Compound  Symmetry  Case  Method  Result
AlN  P6_3mc  brittle cleavage along a (10-10) sheet of In solutes occupying Al lattice sites, B4 structure, planar density of indium atoms 1.62/nm², equivalent to 1 in 4 primitive cells of the plane, zero net cell charge, atomic layers 1.79 Å apart at the cleavage plane, each half ending in Al and N  DFT (r2SCAN)  tensile stress across the cleavage plane when rigidly opened by 0.25 Å 37.1 GPa; tensile stress across the cleavage plane when rigidly opened by 0.45 Å 43.2 GPa; tensile stress across the cleavage plane when rigidly opened by 0.65 Å 40.8 GPa; tensile stress across the cleavage plane when rigidly opened by 0.9 Å 33.6 GPa; tensile stress across the cleavage plane when rigidly opened by 1.4 Å 18.7 GPa; tensile stress across the cleavage plane when rigidly opened by 2.2 Å 5.93 GPa
Co  P6_3/mmc  brittle cleavage along a (0001) sheet of Y solutes occupying Co lattice sites, yttrium sheet concentration 4.78/nm², equivalent to 1 in every 4 primitive planar cells, neutral supercell, split at an interlayer distance of 1.98 Å  DFT (PBEsol)  tensile stress across the cleavage plane when rigidly opened by 0.25 Å 22.1 GPa; tensile stress across the cleavage plane when rigidly opened by 0.45 Å 28.2 GPa; tensile stress across the cleavage plane when rigidly opened by 0.57 Å 28.9 GPa; tensile stress across the cleavage plane when rigidly opened by 0.65 Å 28.7 GPa; tensile stress across the cleavage plane when rigidly opened by 0.9 Å 25.5 GPa; tensile stress across the cleavage plane when rigidly opened by 1.4 Å 16.3 GPa
Ag  Fm-3m  cleavage on the (100) plane, cut between atomic planes 2.05 Å apart  DFT (r2SCAN)  tensile stress across the cleavage plane when rigidly opened by 0.15 Å 6.63 GPa; tensile stress across the cleavage plane when rigidly opened by 0.3 Å 10.4 GPa; tensile stress across the cleavage plane when rigidly opened by 0.45 Å 12.1 GPa; tensile stress across the cleavage plane when rigidly opened by 0.6 Å 12.5 GPa; tensile stress across the cleavage plane when rigidly opened by 0.8 Å 11.9 GPa; tensile stress across the cleavage plane when rigidly opened by 1.05 Å 10.2 GPa
Rh  Fm-3m  cleavage fracture along a (111) sheet of H_i defects, hydrogen sheet concentration 4.0/nm², equivalent to 1 in every 4 primitive planar cells, neutral supercell, split at an interlayer distance of 2.19 Å  DFT (r2SCAN)  tensile stress across the cleavage plane when rigidly opened by 0.25 Å 27.3 GPa; tensile stress across the cleavage plane when rigidly opened by 0.45 Å 31.7 GPa; tensile stress across the cleavage plane when rigidly opened by 0.65 Å 29.6 GPa; tensile stress across the cleavage plane when rigidly opened by 0.9 Å 24.1 GPa; tensile stress across the cleavage plane when rigidly opened by 1.4 Å 13.1 GPa; tensile stress across the cleavage plane when rigidly opened by 2.2 Å 4.07 GPa
Cu  Fm-3m  brittle cleavage along a (111) sheet of Fe solutes occupying Cu lattice sites, iron sheet concentration 4.52/nm², equivalent to 1 in every 4 primitive planar cells, neutral supercell, split at an interlayer distance of 2.06 Å  DFT (r2SCAN)  tensile stress across the cleavage plane when rigidly opened by 0.25 Å 18.4 GPa; tensile stress across the cleavage plane when rigidly opened by 0.45 Å 22.3 GPa; tensile stress across the cleavage plane when rigidly opened by 0.51 Å 22.4 GPa; tensile stress across the cleavage plane when rigidly opened by 0.65 Å 21.7 GPa; tensile stress across the cleavage plane when rigidly opened by 0.9 Å 18.3 GPa; tensile stress across the cleavage plane when rigidly opened by 1.4 Å 11.0 GPa
GaN  P63mc  cleavage on the (11-20) plane, wurtzite structure, cut between atomic planes 1.59 Å apart, with Ga and N outermost on both sides  DFT (r2SCAN)  tensile stress across the cleavage plane when rigidly opened by 0.15 Å 23.0 GPa; tensile stress across the cleavage plane when rigidly opened by 0.3 Å 34.5 GPa; tensile stress across the cleavage plane when rigidly opened by 0.45 Å 38.2 GPa; tensile stress across the cleavage plane when rigidly opened by 0.49 Å 38.5 GPa; tensile stress across the cleavage plane when rigidly opened by 0.6 Å 37.6 GPa; tensile stress across the cleavage plane when rigidly opened by 0.8 Å 32.9 GPa
ZnS  F-43m  cleavage fracture on (111) planes, split across an interplanar gap of 2.34 Å, exposing zinc on one face and sulfur on the opposite face  DFT (r2SCAN)  tensile stress across the cleavage plane when rigidly opened by 0.15 Å 9.42 GPa; tensile stress across the cleavage plane when rigidly opened by 0.3 Å 14.2 GPa; tensile stress across the cleavage plane when rigidly opened by 0.45 Å 16.4 GPa; tensile stress across the cleavage plane when rigidly opened by 0.6 Å 17.1 GPa; tensile stress across the cleavage plane when rigidly opened by 0.8 Å 16.6 GPa; tensile stress across the cleavage plane when rigidly opened by 1.05 Å 14.9 GPa
Ru  P6_3/mmc  brittle cleavage along a (0001) sheet of Cu solutes occupying Ru lattice sites, copper sheet concentration 3.95/nm², equivalent to 1 in every 4 primitive planar cells, neutral supercell, split at an interlayer distance of 2.13 Å  DFT (r2SCAN)  tensile stress across the cleavage plane when rigidly opened by 0.25 Å 29.4 GPa; tensile stress across the cleavage plane when rigidly opened by 0.45 Å 35.1 GPa; tensile stress across the cleavage plane when rigidly opened by 0.52 Å 35.3 GPa; tensile stress across the cleavage plane when rigidly opened by 0.65 Å 34.6 GPa; tensile stress across the cleavage plane when rigidly opened by 0.9 Å 30.3 GPa; tensile stress across the cleavage plane when rigidly opened by 1.4 Å 18.8 GPa
NiSi2  Fm-3m  cleavage fracture on (110) planes, fluorite structure, cleaved between atomic layers 1.90 Å apart, both surfaces terminated by Ni and Si  DFT (r2SCAN)  tensile stress across the cleavage plane when rigidly opened by 1.4 Å 7.10 GPa; tensile stress across the cleavage plane when rigidly opened by 1.9 Å 3.68 GPa; tensile stress across the cleavage plane when rigidly opened by 2.6 Å 1.71 GPa; tensile stress across the cleavage plane when rigidly opened by 3.6 Å 0.51 GPa
NaCl  Fm-3m  cleavage fracture on (211) planes, cleavage across an interplanar gap of 1.14 Å, exposing Na and Cl atoms on each side  DFT (r2SCAN)  tensile stress across the cleavage plane when rigidly opened by 0.15 Å 2.48 GPa; tensile stress across the cleavage plane when rigidly opened by 0.3 Å 4.34 GPa; tensile stress across the cleavage plane when rigidly opened by 0.45 Å 5.29 GPa; tensile stress across the cleavage plane when rigidly opened by 0.6 Å 5.88 GPa; tensile stress across the cleavage plane when rigidly opened by 0.8 Å 6.20 GPa; tensile stress across the cleavage plane when rigidly opened by 0.85 Å 6.16 GPa
HfN  Fm-3m  cleavage on the (100) plane, cut between atomic planes 2.26 Å apart, with Hf and N outermost on both sides  DFT (r2SCAN)  tensile stress across the cleavage plane when rigidly opened by 1.4 Å 6.22 GPa; tensile stress across the cleavage plane when rigidly opened by 1.9 Å 3.18 GPa; tensile stress across the cleavage plane when rigidly opened by 2.6 Å 2.37 GPa; tensile stress across the cleavage plane when rigidly opened by 3.6 Å 1.72 GPa
PbS  Fm-3m  cleavage on the (100) plane, cut between atomic planes 2.99 Å apart, with Pb and S outermost on both sides  DFT (r2SCAN)  tensile stress across the cleavage plane when rigidly opened by 1.4 Å 2.08 GPa; tensile stress across the cleavage plane when rigidly opened by 1.9 Å 1.05 GPa; tensile stress across the cleavage plane when rigidly opened by 2.6 Å 0.47 GPa; tensile stress across the cleavage plane when rigidly opened by 3.6 Å 0.11 GPa